CaRuSi2 (No. 11) by r2SCAN → total magnetic moment per atom 0.00 μB per atom
lithium nickel vanadate (LiNiVO4) (No. 74) by HSE06 → calculated smallest direct band-gap energy E_g,dir 4.31 eV, calculated density 4.37 g cm⁻³, energy relative to competing phases 3 meV atom⁻¹ [lab value: LiNiVO4 (spinel, Fd-3m): density 4.328 g/cm³ (X-ray density)]
Ba8SrCa7Mo8F56 (P1), (02-1) surface by r2SCAN+U → surface energy per unit area 0.54 J/m^2
Nb5Ni4P4 (110) surface (No. 87), spin-paired calculation by r2SCAN → surface energy per unit area 2.09 J/m^2
Heusler AlMnPd2 (No. 225) by r2SCAN → heat of formation -0.72 eV/atom
Al2MoO6 (No. 136) by r2SCAN+U → heat of formation -2.70 eV/atom
GaMoO4 (No. 109) by r2SCAN+U, Reuss's bound at 300 K → B_Reuss at 300 K at the r2SCAN+U level 213.2 GPa
Nd3SbTe2 (No. 71), Be(i) defect by r2SCAN+rVV10 (remark: 4f moments left out) → Be binding energy (one added atom) -2.04 eV, volume change on inserting one Be atom 5.9 Å^3, change in total magnetic moment of the cell on adding one Be atom 0.00 μ_B
YMoB4 (Pbam) by HSE06 → calculated smallest direct band-gap energy E_g,dir 0.64 eV [lab value: band gap 0.28 eV (resistivity vs temperature)]
Nb6Ni6Zn (10-14) surface (No. 166) by r2SCAN → surface energy per unit area 2.50 J/m^2
Mo3Ni3N (Fd-3m) by r2SCAN+rVV10 → shear modulus μ 131 GPa, E 343 GPa
Mg2B (P-3m1), (0001) surface by r2SCAN → workfunction 4.00 eV
Sr6CdSn(BO3)6 (R-3) by r2SCAN → volume 12.5 Å³ per atom
YZrFe4 (F-43m), (111) surface by r2SCAN → oxygen adsorption energy calculated with the r²SCAN functional -2.84 eV, carbon adsorption energy calculated with the r²SCAN functional 1.21 eV, E_ads(C) − E_ads(O) (r2SCAN) 4.049 eV
NbRu3 (No. 194) by r2SCAN → total magnetic moment per atom 0.00 μB per atom
AgCaPb (No. 187) by r2SCAN → heat of formation -0.47 eV/atom